First-principles data

Q: What does GGA-PBEsol give for Nb2PtNi (P4/mmm) (remark: without LO-TO splitting)?
A: The highest phonon wavenumber at q = 0 (without LO–TO splitting) is 267 cm⁻¹.

Q: What does SCAN give for rock-salt MgSe?
A: The energy difference ΔE with respect to the zincblende phase is 12.43 meV/atom.